{"compound": "monoclinic NbSbSe₄", "space_group": "P2/m, monoclinic", "method": "r2SCAN+rVV10", "ΔEf [eV atom⁻¹]": -0.59}